DFT results

compound; symmetry; case; functional; remark; computed max. energy gap near EF [eV]; computed energy gap between occupied and unoccupied states [eV]
rhombohedral In6AlP7; R3m; -; r²SCANh; -; 1.746; 1.746
monoclinic CdSnZn2O4; Pm; -; B1WC; doubtful: a label or description may not fit the structure that was computed; 1.413; 1.413
InAl2Sb3; Cc; Pb substituting for In, 1 in 6; TASK; -; 0.653; 0.000
triclinic NaMoO2; P-1; neutral V_Na defect (site 1 of 2), 32 atoms/cell; PBEsol; -; 1.008; 0.000